Simulation summary

Formula  Symmetry  Functional  Remark  Result
Ti3VIn2C2  P3m1  r2SCAN  -  states at the Fermi level 0.31 per eV per atom
CuAg6  C2/m, #12  r2SCAN  -  interband ε2 (3 eV) 2.2; interband ε2 (5 eV) 4.0
Sm2FeN3  Immm, #71  r2SCAN  -  energy of formation -1.30 eV per atom
NiPt3Ge4  Pm, #6  r2SCAN  metallic, and in good metals electrons carry most of the heat  bulk over shear modulus 2.45; longitudinal sound speed 4.42 km/s; transverse sound speed 2.27 km/s; mean sound speed 2.54 km/s; Debye temperature 302 K; minimum lattice thermal conductivity 0.80 W/(m K)
Mn2GeI6  P-31m, #162  r2SCAN+U+rVV10 shifted to the HSE06 gap  -  refractive index at 589 nm (across c) 2.59; refractive index at 589 nm (along c) 2.47
BaSr2Ca4  P3m1, #156  r2SCAN  -  nearest neighbours (Ca–Ca) 3.97 Å; nearest neighbours (Sr–Ca) 4.11 Å; nearest neighbours (Ba–Ba) 4.14 Å
Ba2NdSbO6  Fm-3m, #225  r2SCAN  4f levels left out  gap slope with pressure 81.4 meV/GPa; calculated gap slope with log volume -11.2 eV; calculated least direct gap slope with log volume -11.2 eV; hydrostatic bulk modulus 137 GPa
Ti3TaMo8  Immm, #71  r2SCAN  -  calculated band gap with spin-orbit coupling 0.00 eV
Na2(SH)I  P21/m, #11  r2SCAN  -  gap slope with pressure 163 meV/GPa; calculated gap slope with log volume -3.27 eV; calculated least direct gap slope with log volume -3.27 eV; hydrostatic bulk modulus 20.0 GPa
TiFeCoZn  Pmmm  r2SCAN  -  colour CIELAB (L*) 80; colour CIELAB (a*) -2; colour CIELAB (b*) -1; colour CIELAB (C*) 3
V6C5  P3112, #151  r2SCAN  -  elastic constant (C11) 480 GPa; elastic constant (C12) 120 GPa; elastic constant (C13) 137 GPa; elastic constant (C33) 508 GPa; elastic constant (C44) 197 GPa; elastic constant (C15) 15.1 GPa
Y3Ag5  P-62m, #189  r2SCAN  -  states at the Fermi level 0.58 per eV per atom
K2CdPb  Cmcm  r2SCAN  -  calculated band gap 0.12 eV
AgF  P63/mmc  r2SCAN  -  mean Bader charge (Ag) 0.74 e; mean Bader charge (F) -0.74 e
ordered Hg0.5Zn0.5S  R3m, #160  r2SCAN  -  calculated band gap 0.79 eV
Y2Ti2SiO9  C2/m, #12  r2SCAN  -  distance to the next valence band 0.00 eV